DFT results

H2 on Al/Co-terminated CoAl(110) at an initial Al adatom coverage of 14.3 × 10¹⁴ cm⁻², A = 0.91 nm² by rev-vdW-DF2 (remark: an adsorbed state may be short-lived) -> r(H–H) within the adsorbate 0.75 angstrom